Calculated properties

Calculations on Na_Zn–V_S in zinc-blende ZnS [F-43m, No. 216] (charge -1) with r²SCAN (remark: such values missed their lab check, which had only other elements) yield a Zn 2p core-electron binding energy shift ΔCEBE referenced to defect-free bulk (initial-state model, mean of 3 atoms at a distance of 2.4 Å from the defect centre) of -0.09 eV, a S 2p core-electron binding energy shift ΔCEBE referenced to defect-free bulk (initial-state model, mean of 3 atoms at a distance of 3.2 Å from the defect centre) of -1.07 eV, a S 2p core-electron binding energy shift ΔCEBE referenced to defect-free bulk (initial-state model, mean of 6 atoms at a distance of 3.8 Å from the defect centre) of -0.32 eV, a Zn 2p core-electron binding energy shift ΔCEBE referenced to defect-free bulk (initial-state model, mean of 2 atoms at a distance of 4.0 Å from the defect centre) of -0.47 eV, a S 2p core-electron binding energy shift ΔCEBE referenced to defect-free bulk (initial-state model, mean of 3 atoms at a distance of 4.6 Å from the defect centre) of -0.28 eV and a Zn 2p core-electron binding energy shift ΔCEBE referenced to defect-free bulk (initial-state model, mean of 3 atoms at a distance of 5.0 Å from the defect centre) of -0.47 eV.
Calculations on Na_Zn–Li_i in B4 ZnO (charge 0) with r²SCAN (remark: such values missed their lab check, which had only other elements) yield a Zn 2p core-electron binding energy shift ΔCEBE referenced to defect-free bulk (initial-state model, mean of 4 atoms at a distance of 2.8 Å from the defect centre) of 0.27 eV, an initial-state shift in Zn 2p core-electron binding energy (ΔCEBE) from its perfect-crystal value, for a single atom 3.7 Å from the defect center of 0.37 eV and an initial-state shift in Zn 2p core-electron binding energy (ΔCEBE) from its perfect-crystal value, for a single atom 4.2 Å from the defect center of -0.14 eV.